First-principles data

Task: estimate the HSE result for H_i in a-InGaZnO4 (quench rate 3 K/ps) (mean over 3 sites with 2 In around the hydroxyl's O) (remark: a learned potential made the glass; not checked against measurements).
Answer: lowest single-hop barrier (charge +1, the proton moves to another O) 0.85 eV

Task: estimate the r2SCAN+rVV10 result for one CO molecule in SiO2 (amorphous, ordinary density, from bond switching) (solute at rest in its lowest-energy site in one amorphous cell, centred 3.27 Å from the nearest atom of the solute-free host, minimum solute–host separation r(C–O) = 3.09 Å) (remark: the glass is a bond-switching model).
Answer: Bader charge of the molecule 0.00 e, bond length in the molecule 1.136 Å, largest displacement of an atom of the glass 0.03 Å and strain energy of the glass 0.00 eV

Task: estimate the HSE result for Ni on Hf's site in monoclinic HfO2 in P21/c (net spin 2 μB at charge -2 and 1 μB at charge -3) (remark: from an extrapolated curve; such values missed their lab check).
Answer: relaxation energy (charge -3, from the geometry of charge -2) 1.51 eV